Q: What does optB88-vdW//rev-vdW-DF2 give for the PF₃ adsorbate on Ir(111) (remark: the same calculation in rev-vdW-DF2 missed its lab check)?
A: The binding energy to the surface (negative if bound) is -1.95 eV and the formation energy relative to HF(g), PH₃(g) and H₂(g) is -3.49 eV.

Task: estimate the RPBE-D3//r²SCAN+rVV10 result for EtOH adsorbed on a free monolayer of h-BN (adsorbed as the whole molecule, 0.74 per square nanometre) (remark: not checked against measurements).
Answer: ΔE_ads (negative means binding) -0.29 eV

Task: estimate the vdW-DF2 result for HCOOH on clean W(110) (adsorbed as the whole molecule, 0.88 per square nanometre) (remark: the same calculation in r2SCAN+rVV10 missed its lab check).
Answer: ΔE_ads (negative means binding) -1.24 eV

Task: estimate the r²SCAN+rVV10//rev-vdW-DF2 result for PF3 adsorbed on Co/Si-terminated CoSi(100) precovered with 15.4 Si per nm² (1.56 nm² cell) (remark: the same calculation in rev-vdW-DF2 missed its lab check on clean surfaces; the layer is metastable; the slab's lower magnetic state isn't used).
Answer: binding energy to the surface (negative if bound) -0.32 eV

Q: What does rev-vdW-DF2//r²SCAN+rVV10 give for WCl₅ adsorbed on hydroxylated wurtzite ZnO(101̄0), with 3.0 terminal OH, 3.0 bridging OH and 3.0 H₂O per nm² (adsorbed as the whole molecule, 0.75 per square nanometre) (remark: not checked against measurements; a bond of the surface opens)?
A: The ΔE_ads (negative means binding) is -2.54 eV.

Q: What does RPBE give for HCl on bare TiN(111) (Ti termination) (adsorbed as the whole molecule, 1.08 per square nanometre) (remark: the same calculation in r2SCAN+rVV10 missed its lab check; the slab's magnetism is unchecked; at best metastable, as a reacted form is lower in r2SCAN+rVV10)?
A: The ΔE_ads (negative means binding) is -0.02 eV.

Task: estimate the r²SCAN+rVV10 result for HfCp(NMe2)3 adsorbed on fluorinated monoclinic ZrO2(-111), with 18.0 F per nm² (adsorbed as the whole molecule, 0.75 per square nanometre) (remark: not checked against measurements; the surface is metastable, as it has a lower form; a bond of the surface opens).
Answer: ΔE_ads (negative means binding) -1.75 eV

Task: estimate the HSE06-D3//r²SCAN+rVV10 result for HCHO adsorbed on α-cristobalite SiO2(101) with 2.4 OSiMe3 and 2.4 OH per nm² (coverage 0.61 per nm², intact) (remark: not checked against measurements; distant slab atoms move, so it may depend on the cell's size; one of several forms of this termination; at best metastable, as a reacted form is lower in r2SCAN+rVV10).
Answer: ΔE_ads (negative means binding) -0.57 eV

Task: estimate the r²SCAN+rVV10 result for HF on clean Cu(111) (adsorbed as the whole molecule, 1.14 per square nanometre) (remark: this method missed its lab check).
Answer: ΔE_ads (negative means binding) -0.21 eV

Q: What does vdW-DF2 give for C₂H₄ on Ru(0001) bearing a (2×2) quarter layer of O at hcp sites (adsorbed as the whole molecule, 0.99 per square nanometre) (remark: not checked against measurements)?
A: The ΔE_ads (negative means binding) is -0.60 eV.

Task: estimate the r²SCAN+rVV10 result for HfCp2Me2 adsorbed on amorphous HfO2 with 6.7 OH per nm² (adsorbed as the whole molecule, 0.84 per square nanometre) (remark: not checked against measurements; one small patch, and a learned potential made the glass).
Answer: ΔE_ads (negative means binding) -1.22 eV

Task: estimate the HSE06-D3//r²SCAN+rVV10 result for single O atom adsorbed on an a-InGaZnO₄ slab bearing 6.9 OH per square nanometre (coverage of 0.86 × 10¹⁴ cm⁻²) (remark: not checked against measurements; one small patch, and a learned potential made the glass; the surface is metastable, as it has a lower form; a bond of the surface opens).
Answer: ΔE_ads (negative means binding) -2.09 eV and adsorption energy using one-half the total energy of free O₂ as the zero 0.63 eV

Q: What does rev-vdW-DF2 give for SiH3(NiPr2) adsorbed on θ-TaN(0001), with a full layer of NH in the places of the next N (coverage 1.12 per nm², intact) (remark: not checked against measurements; an idealized termination)?
A: The ΔE_ads (negative means binding) is -0.55 eV.

Task: estimate the r²SCAN+rVV10 result for WF6 adsorbed on Co(0001), with a full layer of H in fcc hollows (coverage 1.19 per nm², intact) (remark: not checked against measurements).
Answer: ΔE_ads (negative means binding) -0.37 eV

Q: What does HSE06-D3//r²SCAN+rVV10 give for N₂O on a Si₀.₅Ge₀.₅(100) slab with Si-bound OH and Ge-bound H on each dimer, on alternating sides of the row (adsorbed as the whole molecule, 0.82 per square nanometre) (remark: not checked against measurements; one random arrangement of the alloy; at best metastable, as a reacted form is lower in r2SCAN+rVV10)?
A: The ΔE_ads (negative means binding) is -0.29 eV.

Task: estimate the HSE06-D3//r²SCAN+rVV10 result for InMe3 adsorbed on 4H-SiC(0001), with one H on each top Si atom (coverage 1.02 per nm², intact) (remark: not checked against measurements).
Answer: ΔE_ads (negative means binding) -0.58 eV

Q: What does RPBE-D3//r²SCAN+rVV10 give for CO₂ on beta-Si₃N₄ (0001) having 6.0 OH/nm² plus 6.0 NH/nm² (adsorbed as the whole molecule, 0.67 per square nanometre) (remark: not checked against measurements; the surface is metastable, as it has a lower form)?
A: The ΔE_ads (negative means binding) is -0.24 eV.

Q: What does HSE06-D3//r²SCAN+rVV10 give for SiCl4 adsorbed on GaAs(100)-(2×2), ending in As dimers with one H each (coverage 0.78 per nm², intact) (remark: not checked against measurements)?
A: The ΔE_ads (negative means binding) is -0.62 eV.

Q: What does rev-vdW-DF2//r²SCAN+rVV10 give for InI3 adsorbed on hydroxylated α-Al2O3(0001), with 15.3 bridging OH per nm² (coverage 0.73 per nm², intact) (remark: not checked against measurements; counts from the monomer, though the vapour can be largely dimers)?
A: The ΔE_ads (negative means binding) is -2.06 eV.

Q: What does vdW-DF2 give for H₂O on clean NiAl(110) (adsorbed as the whole molecule, 1.08 per square nanometre) (remark: the same calculation in r2SCAN+rVV10 missed its lab check)?
A: The ΔE_ads (negative means binding) is -0.37 eV.

Task: estimate the RPBE-D3//r²SCAN+rVV10 result for HfCp2Cl2 adsorbed on bare α-MoO3(010) (adsorbed as the whole molecule, 0.77 per square nanometre) (remark: not checked against measurements; the gap nearly closes, so it's sensitive to the cell and method).
Answer: ΔE_ads (negative means binding) -0.52 eV

Task: estimate the rev-vdW-DF2 result for SiH₄ on bare CoSi₂(111) terminated by a Si-Co-Si trilayer (adsorbed as the whole molecule, 0.91 per square nanometre) (remark: not checked against measurements; at best metastable, as a reacted form is lower in r2SCAN+rVV10).
Answer: ΔE_ads (negative means binding) -0.20 eV

Task: estimate the optB88-vdW//rev-vdW-DF2 result for adsorbed Al(CH₃CH(CH₂)CH₃)F₂ on the Al-terminated (110) facet of Al₃Ta (remark: the same calculation in rev-vdW-DF2 missed its lab check).
Answer: binding energy to the surface (negative if bound) -2.31 eV and E_form using solid Al and CH₄, HF and H₂ gases as references -2.72 eV

Q: What does HSE06-D3//r²SCAN+rVV10 give for NH₃ on the fully Ge–H terminated Ge(110) surface (adsorbed as the whole molecule, 0.74 per square nanometre) (remark: not checked against measurements)?
A: The ΔE_ads (negative means binding) is -0.17 eV.

Q: What does RPBE-D3//r²SCAN+rVV10 give for SiBr₄ adsorbed on Si(100)-(2×1) with one OH and one H per dimer, all OH on the same side of the row (adsorbed as the whole molecule, 0.85 per square nanometre) (remark: not checked against measurements)?
A: The ΔE_ads (negative means binding) is -0.47 eV.

Task: estimate the optB88-vdW//rev-vdW-DF2 result for MoOI₃ on O/Mo(110) at an O precoverage of 8.0 atoms/nm² (simulation cell of 1.12 nm² in the surface plane) (remark: the same calculation in rev-vdW-DF2 missed its lab check on clean surfaces; the layer rearranges into a higher form than its reference, and a lower one may exist).
Answer: binding energy to the surface (negative if bound) -4.44 eV

Q: What does r²SCAN+rVV10//rev-vdW-DF2 give for the N₂O adsorbate on Pt(111) (remark: the same calculation in rev-vdW-DF2 missed its lab check)?
A: The binding energy to the surface (negative if bound) is -0.32 eV and the formation energy relative to NH₃(g), H₂O(g) and H₂(g) is 4.56 eV.

Q: What does ωB97M-V//r²SCAN+rVV10 give for SiH₄/freestanding 1L-MoS₂ with V_S in the top S plane at a concentration of 1 per 16 sites of that plane (adsorbed as the whole molecule, 0.72 per square nanometre) (remark: not checked against measurements)?
A: The ΔE_ads (negative means binding) is -0.23 eV.

Task: estimate the HSE06-D3//r²SCAN+rVV10 result for GaEt3 adsorbed on hydroxylated bixbyite Y2O3(111), with 3.1 bridging OH per nm² (coverage 0.52 per nm², intact) (remark: not checked against measurements).
Answer: ΔE_ads (negative means binding) -2.25 eV

Q: What does rev-vdW-DF2 give for AlH₂(N(CH₃)₂) on Al₃Sc(111), mixed Al/Sc termination (remark: this method missed its lab check)?
A: The binding energy to the surface (negative if bound) is -2.04 eV and the E_form using solid Al and CH₄, NH₃ and H₂ gases as references is 0.33 eV.

Task: estimate the RPBE//rev-vdW-DF2 result for surface-bound CH₃CHCH₂ on silicon-terminated Mo₃Si(110) (remark: the same calculation in rev-vdW-DF2 missed its lab check).
Answer: binding energy to the surface (negative if bound) 0.07 eV and formation energy ΔEf with respect to gaseous CH₄ and H₂ 3.11 eV

Task: estimate the RPBE//rev-vdW-DF2 result for AlH3(N(CH3)3) adsorbed on Al-terminated RuAl(100) precovered with 2.5 acac per nm² (1.61 nm² cell, acac: acetylacetonate) (remark: the same calculation in rev-vdW-DF2 missed its lab check on clean surfaces).
Answer: binding energy to the surface (negative if bound) 0.33 eV